Simulation summary

DFT-HSE06 run on 4H-SiC (space group P63mc), As on Si's site next to Mg on Si's site, 4H polytype, charge +1, spin 1, on the hexagonal site of Si and the quasi-cubic site of Si, about Cs symmetry, nucleus: Si with 4 C at 1.85 to 1.89 Å, 3.77 Å from the atom with the most spin, mean of 2 alike (remark: the isotropic part lacks core polarization) finished: Si-29 contact hyperfine constant = 13.8 MHz, A_dip(²⁹Si) (A∥ = A_iso + 2A_dip) = -1.08 MHz